First-principles data

[r2SCAN] amorphous In-Ga-Zn oxide (In:Ga:Zn = 1:1:2), Zn atom (bonded to 4 O; 3.72 Å from the defect) at interstitial H (charge +1; as a hydroxyl; nearest metals Zn at 2.6 Å, In at 2.6 Å, In at 2.8 Å, Zn at 2.8 Å and Ga at 3.0 Å) (remark: such values missed their lab check; a learned potential made the glass): quadrupole coupling C_Q of ⁶⁷Zn = 28.5 MHz, field-gradient asymmetry η = 0.72
[LAK on r²SCAN geometries] amorphous oxide with a metal composition of In:Ga:Zn = 1:3:2, Zn atom (bonded to 4 O at 1.87 to 2.03 Å), pristine structure from quench run 5 (remark: such values missed their lab check; a learned potential made the glass): quadrupole coupling C_Q of ⁶⁷Zn = -16.6 MHz
[LAK on r²SCAN geometries] amorphous InGaZnO4 of low density (5.24 g/cm³), Zn atom (bonded to 4 O; 2.72 Å from the defect) at an O vacancy holding one H (charge -1; as H on metal; the missing O was bonded to 1 In, 1 Ga and 1 Zn; nearest metals Ga at 1.8 Å, Zn at 2.1 Å, In at 2.3 Å, Zn at 2.9 Å and Zn at 3.2 Å) (remark: such values missed their lab check; a learned potential made the glass; it may ionize in a larger cell; metals trap two of the electrons, and in HSE06 such forms are almost never as stable as charge +1; the sign means little, as η is near 1): quadrupole coupling C_Q of ⁶⁷Zn = -13.8 MHz
[LAK on r²SCAN geometries] amorphous In-Zn oxide (In:Zn = 1:1), Zn atom (bonded to 4 O; 4.00 Å from the defect) at an O vacancy holding one H (charge -1; as H on metal; the missing O was bonded to 4 In; nearest metals In at 1.9 Å, In at 2.1 Å, In at 2.3 Å, In at 2.6 Å and Zn at 3.1 Å) (remark: such values missed their lab check; a learned potential made the glass; it may ionize in a larger cell; metals trap two of the electrons, and in HSE06 such forms are almost never as stable as charge +1): quadrupole coupling C_Q of ⁶⁷Zn = 25.5 MHz
[HSE06 on r²SCAN geometries] amorphous Ga-Zn oxide (Ga:Zn = 1:1), Zn atom (bonded to 4 O; 3.57 Å from the defect) at an O vacancy holding two H (charge +2; as one H on metal and a hydroxyl; the missing O was bonded to 2 Ga and 1 Zn; nearest metals Ga at 1.7 Å, Ga at 2.1 Å, Zn at 2.2 Å, Zn at 3.3 Å and Zn at 3.5 Å) (remark: such values missed their lab check; a learned potential made the glass): quadrupole coupling C_Q of ⁶⁷Zn = -26.3 MHz
[HSE06 on r²SCAN geometries] amorphous oxide of In and Zn in the atomic ratio 1:3, Zn atom (bonded to 4 O; 3.02 Å from the defect) at an O vacancy (charge 0; the missing O was bonded to 1 In and 3 Zn; nearest metals Zn at 1.7 Å, In at 1.9 Å, Zn at 1.9 Å, Zn at 2.2 Å and Zn at 3.0 Å) (remark: such values missed their lab check; a learned potential made the glass; it may ionize in a larger cell): quadrupole coupling C_Q of ⁶⁷Zn = 21.7 MHz
[LAK on r²SCAN geometries] amorphous oxide with a metal composition of In:Ga:Zn = 2:1:1, Zn atom (bonded to 4 O at 1.94 to 2.17 Å), pristine structure from quench run 1 (remark: such values missed their lab check; a learned potential made the glass): quadrupole coupling C_Q of ⁶⁷Zn = 23.7 MHz
[HSE06 on r²SCAN geometries] amorphous In-Ga-Zn oxide (In:Ga:Zn = 4:2:3), Zn atom (bonded to 3 O; to 4 O without the defect; 2.30 Å from the defect) at an O vacancy (charge 0; the missing O was bonded to 1 In, 1 Ga and 1 Zn; nearest metals Ga at 1.5 Å, In at 1.7 Å, Zn at 2.3 Å, In at 3.2 Å and Zn at 3.4 Å) (remark: such values missed their lab check; a learned potential made the glass): quadrupole coupling C_Q of ⁶⁷Zn = 48.7 MHz
[HSE06 on r²SCAN geometries] amorphous oxide with a metal composition of In:Ga:Zn = 3:1:2, Zn atom (bonded to 4 O at 1.91 to 2.06 Å), pristine structure from quench run 2 (remark: such values missed their lab check; a learned potential made the glass): quadrupole coupling C_Q of ⁶⁷Zn = 25.8 MHz
[r2SCAN] amorphous In-Ga-Zn oxide (In:Ga:Zn = 2:2:1), Zn atom (bonded to 4 O at 1.89 to 2.16 Å), defect-free, quenched sample 6 (remark: such values missed their lab check; a learned potential made the glass): quadrupole coupling C_Q of ⁶⁷Zn = 29.1 MHz, field-gradient asymmetry η = 0.69
[HSE06 on r²SCAN geometries] amorphous oxide with a metal composition of In:Ga:Zn = 1:1:4, Zn atom (bonded to 4 O; 2.43 Å from the defect) at interstitial H (charge -1; as H on metal; nearest metals Zn at 1.7 Å, Zn at 1.8 Å, Zn at 2.4 Å, Zn at 2.6 Å and Zn at 2.6 Å) (remark: such values missed their lab check; a learned potential made the glass; usually not the lowest form at this charge; the sign means little, as η is near 1): quadrupole coupling C_Q of ⁶⁷Zn = 15.9 MHz
[LAK on r²SCAN geometries] amorphous oxide with a metal composition of In:Ga:Zn = 2:1:2, Zn atom (bonded to 5 O; 2.58 Å from the defect) at interstitial H (charge +1; as a hydroxyl; nearest metals Zn at 2.5 Å, Zn at 2.6 Å, In at 2.8 Å, Zn at 2.9 Å and Zn at 3.0 Å) (remark: such values missed their lab check; a learned potential made the glass): quadrupole coupling C_Q of ⁶⁷Zn = 12.8 MHz
[HSE06 on r²SCAN geometries] amorphous oxide with a metal composition of In:Ga:Zn = 1:3:6, Zn atom (bonded to 4 O; to 5 O without the defect; 2.88 Å from the defect) at an O vacancy holding one H (charge -1; as H on metal; the missing O was bonded to 2 Ga and 2 Zn; nearest metals Ga at 1.8 Å, Ga at 2.2 Å, Zn at 2.4 Å, Zn at 2.6 Å and Zn at 2.9 Å) (remark: such values missed their lab check; a learned potential made the glass; metals trap two of the electrons, and in HSE06 such forms are almost never as stable as charge +1): quadrupole coupling C_Q of ⁶⁷Zn = 34.0 MHz
[r2SCAN] amorphous oxide with a metal composition of In:Ga:Zn = 5:1:3, Zn atom (bonded to 4 O; 3.91 Å from the defect) at interstitial H (charge -1; as H on metal; nearest metals In at 1.8 Å, In at 2.3 Å, In at 2.4 Å, Zn at 2.7 Å and In at 3.4 Å) (remark: such values missed their lab check; a learned potential made the glass; usually not the lowest form at this charge; includes a lasting rearrangement of the glass): quadrupole coupling C_Q of ⁶⁷Zn = 23.9 MHz, field-gradient asymmetry η = 0.48
[LAK on r²SCAN geometries] amorphous Ga-Zn oxide (Ga:Zn = 1:5), Zn atom (bonded to 4 O; 3.36 Å from the defect) at interstitial H (charge -1; as H on metal; nearest metals Zn at 1.6 Å, Zn at 1.8 Å, Zn at 1.9 Å, Zn at 3.3 Å and Zn at 3.4 Å) (remark: such values missed their lab check; a learned potential made the glass; usually not the lowest form at this charge): quadrupole coupling C_Q of ⁶⁷Zn = -7.6 MHz
[HSE06 on r²SCAN geometries] amorphous oxide with a metal composition of In:Ga:Zn = 5:1:6, Zn atom (bonded to 4 O at 1.95 to 2.12 Å), pristine structure from quench run 2 (remark: such values missed their lab check; a learned potential made the glass): quadrupole coupling C_Q of ⁶⁷Zn = 23.4 MHz